We ran r²SCAN on orthorhombic Fe2IrPt2 [Immm, #71] and found that its product of resistivity and electron mean free path along the least favourable axis is 52.9 ×10⁻¹⁶ Ω m².

We ran r²SCAN on La3Pt4Zn7 [C2/m] and found that its product of resistivity and electron mean free path along the least favourable axis is 28.4 ×10⁻¹⁶ Ω m².